First-principles data

| Compound | System | Theory | Remark | Result |
|---|---|---|---|---|
| La impurity replacing Hf at the 180° DW on (010) in the polar o-phase (Pca2_1) of HfO2 | in-register polar layers, tetragonal pattern unchanged, biaxial strain -2% in the plane normal to the polar axis, defect charge -1, non-polar parent-cell position (0, 0, 0), 1 defect/52 Å² of wall | r²SCAN+rVV10 | not checked against measurements; the wall slides freely from some places; uncorrected for its images' field, which can attract the wall | defect binding energy at the domain wall, where positive values favor binding 0.361 eV |
| the aqueous cleavage of the Si-N bond of Si(NH2)2(OH)-NH2 (a cluster model of silicon nitride) by F⁻ | 3 further explicit waters, etchant at 1 mol/L, associative path | r²SCAN-D4/SMD//B3LYP-D4 | this method missed its lab check; in ωB97M-V/SMD it lies below a neighboring minimum, so is no barrier from that side | ΔG(separated reactants → H-transfer TS3) at 25 °C 17.3 kJ/mol; G_rel of the 4th TS (Si–N bond-breaking step, 25 °C, separated reactants as reference) 20.6 kJ/mol |